Within DFT-HSE06, the V<sub>N</sub> defect in beta-Si<sub>3</sub>N<sub>4</sub> (in its lowest form at each charge) (remark: the supercell may bias an open shell's anisotropy; its two charges lie on unlike sites or axes; it may have changed its form; not checked against measurements) is found to have a transition level above the valence band top at +1% strain under uniaxial stress along [100] in the most favourable orientation (0/-1) of 3.101 eV.